First-principles data

Crystal; System; Theory; Remark; Lower bound on log10 of the TiN(100):Si3N4 uptake-rate ratio at 150 °C; Lower bound on log10 of the TiN(100):Si3N4 uptake-rate ratio at 250 °C; Lower bound on log10 of the TiN(100):Si3N4 uptake-rate ratio at 350 °C; Upper limit of log10 of the uptake rate on TiN(100) over that on Si3N4 at 150 °C; Upper limit of log10 of the uptake rate on TiN(100) over that on Si3N4 at 250 °C; Upper limit of log10 of the uptake rate on TiN(100) over that on Si3N4 at 350 °C
clean TiN(100) vs. amorphous Si3N4 (4.3 NH2/nm², 4.3 NH/nm²); "initial uptake of (1-ethyl-1,4-cyclohexadiene)(ethylbenzene)ruthenium after the inhibitor trimethoxy(propyl)silane (100 Pa; a full layer wherever it stays), precursor at 10 Pa"; transition-state theory on rev-vdW-DF2//r2SCAN+rVV10 (no better than guessing on published processes); "this method missed its lab check on sticking probabilities; first steps on ideal surfaces, not a film's selectivity; one patch of a glass that a learned potential made; the limits are for a further step that takes 1 s or no time; the slab has a lower form; this approach missed its lab check on selectivity"; 5.5; 4.7; 4.2; 11.6; 8.9; 7.2